Computed values

trigonal Mo2SnS2Se4 (space group P3m1, no. 156)
functional: r²SCAN+rVV10
volumetric mass density: 5.809 g/cm^3
mean nearest-neighbour distance: 2.549 Å
length of lattice vector a: 3.401 Å
unit-cell edge length c: 19.71 Å
mean distance between the tin site and the 6 closest atoms: 2.549 Å